Simulation summary

HSE06 on r²SCAN geometries gives an O atom (bonded to 1 In and 2 Ga; 3.47 Å from the defect) at an O vacancy (charge +2; the missing O was bonded to 1 In and 2 Ga; nearest metals Ga at 1.9 Å, Ga at 2.3 Å, In at 2.5 Å, In at 3.0 Å and Ga at 3.2 Å) in amorphous phase of In-Ga-Zn-O with 2:3:1 cation stoichiometry (remark: such values missed their lab check; a learned potential made the glass) a quadrupole coupling C_Q of ¹⁷O of 4.14 MHz. ωB97X-D3(BJ) gives the protolytic elimination of CH3OH from SiI2(OCH3)2 + HI to form SiI3OCH3 in the gas phase a Si-I distance (new bond in the first product) of 2.39 Å, a Si-I Mayer bond order (new bond in the first product) of 1.23, a Hirshfeld charge on the Si in the first product of 0.27 e, a H-O distance (new bond in the second product) of 0.96 Å and a H-O Mayer bond order (new bond in the second product) of 0.98. HISS gives an O vacancy in the interfacial region of orthorhombic HfO2(100) on amorphous SiO2 (1.9 Å into the amorphous SiO2 from interface 1, total charge +1, reaction: Si-H-Si → Si-Si + H on a nearby anion) (remark: one path at one site in one model; not checked against measurements) a forward barrier of 1.86 eV, a reverse barrier of 3.82 eV and a reaction energy (final less initial state) of -1.96 eV. HSE06 + transition-state theory with r²SCAN prefactors gives interstitial oxygen in amorphous indium gallium zinc oxide (In:Ga:Zn = 2:1:1) (per-site values, averaged) (remark: a learned potential made the glass; not checked against measurements; it may sooner change its charge at most sites; a lower hop is often missed) a log10 of the lowest-barrier hop's rate per second (charge -2, the spare oxide ion moves on, at 100 °C) of 0.7 and a log10 of the lowest-barrier hop's rate per second (charge -2, the spare oxide ion moves on, at 250 °C) of 4.3. r²SCAN predicts that an O atom (neighbours In at 2.08 Å (which has 5 O), In at 2.12 Å (4 O), In at 2.38 Å (4 O); H at 2.25 Å; 2.16 Å from the defect) at an O vacancy with one H 3.5 Å away (charge -1; as H on metal; the missing O was bonded to 3 In and 1 Ga; the metals nearest to the vacant site are In at 1.6 Å, In at 1.8 Å, In at 2.2 Å, Zn at 3.5 Å and Ga at 3.6 Å) in InGaZnO4 (amorphous) (remark: such values missed their lab check; a learned potential made the glass; metals trap two of the electrons, and in HSE06 such forms are almost never as stable as charge +1) has a quadrupole coupling C_Q of ¹⁷O of 5.01 MHz and a field-gradient asymmetry η of 0.31. HSE06 on r²SCAN geometries gives interstitially incorporated Ni in amorphous Si2N2O (in charge state 0, mean value across supercells) (remark: not checked against measurements; a learned potential made the glass; an electronic state is unsure) a barrier to migrate 10 Å from its lowest site of 2.31 eV. PBE0-D3(BJ)//ωB97X-D3(BJ) predicts that the gas-phase reaction RuCp2 + Si(OH)(OSiH3)3 → RuCp(OH) + Si(OSiH3)3(cyclo[CHCHCHCHCH]) (second reactant: a molecular model of a lone silanol; surface modeled: silica) (remark: not checked against measurements; another of the model's groups binds in the highest saddle, which may lie too low) has a transition-state enthalpy at 298 K (relative to the separated reactants, singlet path, step 1 of 2) of 211.8 kJ/mol. optB88-vdW on rev-vdW-DF2 geometries gives an ordered monolayer of the thiol C11H24OS (R-SH → RS* + ½ H2, R = 11-hydroxyundecyl) on pristine (110) face of NiAl (remark: not checked against measurements; a small difference, which magnifies errors) a reaction energy per added molecule (on going from 3.46 to 4.33 per nm², negative if favourable) of -2.9 eV.